Computed values

vdW-DF3-opt1 predicts that the (10-10) surface of CaNi2Ga (P63/mmc) (7.1 Å film) (remark: doubtful: it includes the strain energy of another functional's geometry) has a surface energy per unit area of 1.71 J/m².